SrCaNi4Sn2 (P-6m2), Ga substituting for Sn, 1 in 8 | HISS | average DOS within approximately ±0.4 eV of the Fermi level: 0.443 states/eV per atom
HfMo3Se2Te6 (P3m1), Bi substituting for Te (site 5 of 6), 1 in 24 | BEEF-vdW | average DOS within approximately ±0.4 eV of the Fermi level: 0.349 states/eV per atom
cubic NbV2 (No. 227), neutral point defect H_i, 24-atom cell | v2-sregTM | average DOS within approximately ±0.4 eV of the Fermi level: 1.213 states/eV per atom
La2Cu3GaGe4 (P-4m2), Pb substituting for Ge (site 1 of 3), 1 in 16 | HSE06 | average DOS within approximately ±0.4 eV of the Fermi level: 0.186 states/eV per atom
SrCa3Cu4 (P3m1), Pd substituting for Cu (site 2 of 4), 1 in 16 | r2SCAN+rVV10 | average DOS within approximately ±0.4 eV of the Fermi level: 0.576 states/eV per atom
tetragonal Fe2AlB2 (No. 127), point defect Cd_Al, 1 in 6 | mBEEF | average DOS within approximately ±0.4 eV of the Fermi level: 0.224 states/eV per atom | spin polarisation in the vicinity of the Fermi level: 12.75 % | total spin moment per cell: 16.91 μ_B | maximum atom-resolved spin moment: 1.518 μ_B
RuPt4Pd (P4/mmm) | GAM | average DOS within approximately ±0.4 eV of the Fermi level: 1.407 states/eV per atom
hexagonal Ti6Ga2P (No. 189) | r2SCAN+rVV10 | average DOS within approximately ±0.4 eV of the Fermi level: 0.856 states/eV per atom
rhombohedral YScAsSe (No. 160), neutral point defect V_As, 28-atom cell | r²SCAN | average DOS within approximately ±0.4 eV of the Fermi level: 0.514 states/eV per atom
orthorhombic Hf2Zr2Al3 (No. 65) | optB86b-vdW | average DOS within approximately ±0.4 eV of the Fermi level: 0.577 states/eV per atom
trigonal La3Rh9P2 (No. 164), neutral point defect Rh_P, 28-atom cell | GGA-PBEsol | average DOS within approximately ±0.4 eV of the Fermi level: 0.829 states/eV per atom
δ-AuSn, Au-site vanadium, 1 in 16 | r2SCAN+rVV10 (remark: doubtful) | average DOS within approximately ±0.4 eV of the Fermi level: 0.362 states/eV per atom | total spin moment per cell: 3.525 μ_B
orthorhombic Zr2PtPd5 (No. 55) | r²SCAN | average DOS within approximately ±0.4 eV of the Fermi level: 0.610 states/eV per atom
hexagonal La5ZnPb3 (No. 193) | r²SCAN | average DOS within approximately ±0.4 eV of the Fermi level: 1.025 states/eV per atom
Sc5SiSe3S (Cm) | GGA-PBEsol | average DOS within approximately ±0.4 eV of the Fermi level: 0.445 states/eV per atom | Hill-averaged shear modulus GH: 53.96 GPa | Young's modulus (Voigt–Reuss–Hill average): 135.0 GPa | maximum zone-centre vibrational frequency of the computational cell: 369.2 cm-1 | mixing energy relative to Sc5SiSe4 and Sc5SiS4 in the I4/m structure: 6.142 meV per atom | Poisson's ratio (Voigt–Reuss–Hill average): 0.251
trigonal Mg3Y3PtCuAl (No. 143) | HISS | average DOS within approximately ±0.4 eV of the Fermi level: 0.561 states/eV per atom
CoNi3Cu4 (P-4m2), Mn substituting for Co, 1 in 4 | BEEF-vdW | average DOS within approximately ±0.4 eV of the Fermi level: 0.935 states/eV per atom | spin polarisation in the vicinity of the Fermi level: -47.58 % | total spin moment per cell: 12.63 μ_B | maximum atom-resolved spin moment: 3.480 μ_B
rhombohedral InCoF6 (No. 148), point defect Pb_In, 1 in 4 | LDA | average DOS within approximately ±0.4 eV of the Fermi level: 0.558 states/eV per atom | spin polarisation in the vicinity of the Fermi level: -75.94 % | total spin moment per cell: 14.98 μ_B | maximum atom-resolved spin moment: 3.018 μ_B
WMoPd4 (P4/mmm), Ta substituting for W, 1 in 9 | HSE06 | average DOS within approximately ±0.4 eV of the Fermi level: 0.582 states/eV per atom
tetragonal NpAu2Si2 (No. 139), neutral point defect V_Si, 25-atom cell | HSE06 | average DOS within approximately ±0.4 eV of the Fermi level: 0.231 states/eV per atom | spin polarisation in the vicinity of the Fermi level: -2.06 % | total spin moment per cell: 20.05 μ_B | maximum atom-resolved spin moment: 3.760 μ_B
tetragonal Nb2Cr (No. 139), neutral point defect Nb_Cr, 27-atom cell | SOGGA | average DOS within approximately ±0.4 eV of the Fermi level: 1.125 states/eV per atom
Hf3Ti2C5 (Immm), neutral Hf vacancy (site 2 of 2), 30-atom cell | HSE03 | average DOS within approximately ±0.4 eV of the Fermi level: 0.223 states/eV per atom
tetragonal ZrTa2WC4 (No. 119), neutral point defect V_W, 32-atom cell | GGA-PBEsol | average DOS within approximately ±0.4 eV of the Fermi level: 0.302 states/eV per atom
PdNiGe (P4/nmm), Mg substituting for Ni, 1 in 8 | r2SCAN+rVV10 | average DOS within approximately ±0.4 eV of the Fermi level: 0.366 states/eV per atom